crystal & space group & method & result \\
\hline
C$_3$H$_7$CdCl$_2$NO$_2$ & Pna2$_1$ & r2SCAN+rVV10 & d$_{NN}$(N–H) 1.03 angstrom; d$_{NN}$(H–C) 1.09 angstrom; d$_{NN}$(C–O) 1.25 angstrom; d$_{NN}$(Cd–O) 2.33 angstrom; d$_{NN}$(H–Cl) 2.46 angstrom; d$_{NN}$(Cd–Cl) 2.58 angstrom \\
Sn3Se3S & Cmcm & r2SCAN+rVV10 & d$_{NN}$(Sn–S) 2.57 angstrom; d$_{NN}$(Sn–Se) 2.85 angstrom \\
CsSrCuBr4 & P21/m & r2SCAN+rVV10 & d$_{NN}$(Cu–Br) 2.40 angstrom; d$_{NN}$(Sr–Br) 3.01 angstrom; d$_{NN}$(Cs–Br) 3.45 angstrom \\
Cs$_2$Np$_3$O$_{14}$Se$_2$ & P-1 & r²SCAN & d$_{NN}$(Se–O) 1.69 angstrom; d$_{NN}$(Np–O) 1.78 angstrom; d$_{NN}$(Cs–O) 3.02 angstrom \\
Ga$_3$Pt$_4$La$_2$Ge & P-4m2 & r²SCAN & d$_{NN}$(Pt–Ga) 2.50 angstrom; d$_{NN}$(Pt–Ge) 2.54 angstrom; d$_{NN}$(La–Ga) 3.31 angstrom \\
LiK$_2$SbS$_4$ & I-42m & r2SCAN+rVV10 & d$_{NN}$(Sb–S) 2.35 angstrom; d$_{NN}$(Li–S) 2.56 angstrom; d$_{NN}$(K–S) 3.23 angstrom \\
CoNb$_2$As & P2$_1$/m & r²SCAN & d$_{NN}$(Co–As) 2.36 angstrom; d$_{NN}$(Nb–Co) 2.53 angstrom \\
BiTlCs$_2$ & P2$_1$/m & r2SCAN+rVV10 & d$_{NN}$(Tl–Bi) 3.07 angstrom; d$_{NN}$(Cs–Tl) 3.90 angstrom \\
InBa$_2$Ge$_3$ & Cm & r²SCAN & minimum Ge–Ge interatomic distance 2.56 angstrom; d$_{NN}$(In–Ge) 2.69 angstrom; d$_{NN}$(Ba–Ge) 3.30 angstrom \\
GaIn$_2$Pd$_4$La & R-3m & r²SCAN & d$_{NN}$(Pd–Ga) 2.55 angstrom; d$_{NN}$(Pd–In) 2.65 angstrom; d$_{NN}$(La–Pd) 3.21 angstrom \\
W3Rh5 & Cmmm & r²SCAN & d$_{NN}$(W–Rh) 2.70 angstrom; minimum Rh–Rh interatomic distance 2.72 angstrom \\
SnIn$_3$Pd$_{12}$ & P4/mmm & r²SCAN & d$_{NN}$(Pd–In) 2.82 angstrom; minimum Pd–Pd interatomic distance 2.82 angstrom; d$_{NN}$(Pd–Sn) 2.82 angstrom \\